| crystal | case | functional | remark | Fermi level above E$_V$ at which the stable charge state changes between 0 and -2, with +2% biaxial strain in the (001) plane [eV] |
|---|---|---|---|---|
| sinoite (disilicon dinitride oxide) | pair made of Al at the Si position and an interstitial H atom (Al$_{Si}$–H$_{i}$), most stable configuration of each charge state | HSE06 hybrid DFT | the pair may not be bound; it may have changed its form; not checked against measurements | 4.664 |